PBEsol gives the point defect Ta_Mo in bcc Mo (remark: this method missed its lab check) a relaxation volume ΔV_rel of 2.0 Å3, a biaxial strain coefficient of the formation energy, (110) plane, tensile strain positive of -38 meV/% and a ∂E_form/∂ε for [100] uniaxial loading with free lateral relaxation, tensile strain positive of -17 meV/%.
HSE06 on r2SCAN geometries gives an In atom (bonded to 5 O; 2.98 Å from the defect) at interstitial H (charge +1; as a hydroxyl; nearest metals Zn at 2.5 Å, In at 2.6 Å, Zn at 2.6 Å, In at 2.8 Å and In at 3.0 Å) in InGaZnO4 (amorphous, low density, 4.75 g/cm³) (remark: such values missed their lab check, which had only other elements; a learned potential made the glass) a ¹¹⁵In quadrupolar coupling constant C_Q of -122 MHz.
rev-vdW-DF2//r2SCAN+rVV10 gives the reaction Ru(tmm)(CO)3 → Ru(CO)3* + tmm* (Ru(tmm)(CO)3 = tricarbonyl(trimethylenemethane)ruthenium) at a full inhibitor layer of benzotriazole (bound by benzotriazole → C6H4N3* + ½ H2; 4.7 per nm²) on bare Cu(111) slab (1.48 nm² cell) (remark: not checked against measurements; a surface atom is drawn up, over an unknown barrier; from a constrained structure, not a true saddle; its electronic state is in doubt) a ΔE‡ relative to the separated reactants of 3.38 eV, a barrier height measured from the adsorbed state of 3.74 eV and a TS energy on the inhibited surface relative to that on the uninhibited surface, each at its best site of 3.38 eV.
transition-state theory on HSE06-D3(BJ)//r2SCAN+rVV10 predicts that aniline adsorbed on dimerized Si(100)-(2×1) slab bearing one OH per dimer along one side of the row and one H per dimer along the other (1.18 nm² cell, gas at 10 Pa) (remark: not checked against measurements) has a log10 θeq of the intact molecule at 250 °C, neglecting reactions of -6.4.
harmonic transition-state theory on rev-vdW-DF2 predicts that the reaction IrF* + H* → Ir* + HF* on Ir(211) (remark: this method missed its lab check on barriers; the saddle is only one stage's, and another may be higher; DFT didn't follow the whole path) has a lg(kf/s⁻¹) at 200 °C, site-normalised, unit coverages of -0.6, a lg(kf/s⁻¹) at 300 °C, site-normalised, unit coverages of 1.7, a lg(kf/s⁻¹) at 400 °C, site-normalised, unit coverages of 3.3 and a log10 kb (s⁻¹ per site, unit coverages) at 300 °C of 12.3.
RPBE-D3//r2SCAN+rVV10 gives HfF4 adsorbate on a hydroxylated monoclinic HfO2(-111) surface with terminal and bridging OH coverages of 2.3 and 2.3 per nm², respectively (coverage 0.76 per nm², intact) (remark: not checked against measurements) a binding energy to the surface (negative if bound) of -2.44 eV.
CCSD(T)//ωB97X-D3(BJ) predicts that gaseous AlCl (name: aluminium monochloride) has a vertical ionisation energy (VIE) of 9.36 eV and an adiabatic ionization potential of 9.25 eV.
HSE06 predicts that wurtzite AlN with 4.17% Dy on the cation sublattice (stress-free, one quasi-random Al46Dy2N48 cell) (remark: the same calculation in r2SCAN+rVV10 missed its lab check) has an ε∞ perpendicular to c of 4.26 and an electronic contribution-only relative permittivity ε∞,33, 3 ∥ c of 4.42.